Pt5Pd in Cmmm was studied in r2SCAN+SOC (remark: doubtful: it includes the strain energy of another functional's geometry), where its formation energy equals -0.02 eV/atom.
Within DFT (PBEsol), RuMoVTi in F-43m is found to have a formation energy of -0.35 eV/atom.
Within DFT (PBEsol), GaInPSb in R3m is found to have a formation energy of -0.11 eV/atom.
Al2Mg2CaSe6 in P1 was studied in optPBE-vdW, where its formation energy equals -1.21 eV/atom.
Within HSE06 hybrid DFT, Y3Au2In in P4/mmm is found to have a formation energy of -0.82 eV/atom.
Cs3WO3F3 in R3 was studied in TM, where its formation energy equals -2.59 eV/atom.
NbScB2 in Amm2 was studied in r2SCAN meta-GGA, where its formation energy equals -0.67 eV/atom.
Cs2Rb2NaLi3S4 in Fmm2 was studied in AM05, where its formation energy equals -1.09 eV/atom.
Within DFT-LDA, Li2NaS9 in Imm2 is found to have a formation energy of -0.63 eV/atom.
Within RPA@r2SCAN, rock-salt MgSe is found to have a formation energy of -1.52 eV/atom. As measured, it has a formation enthalpy of -272 kJ/mol (NaCl type (B1), 298 K).
Within MS-B86bl, WIr3O8 in Immm (remark: doubtful: it includes the strain energy of another functional's geometry) is found to have a formation energy of -0.82 eV/atom.
Li2BeBr4 in I-42m was studied in DFT-LDA (remark: doubtful: it includes the strain energy of another functional's geometry), where its formation energy equals -1.57 eV/atom.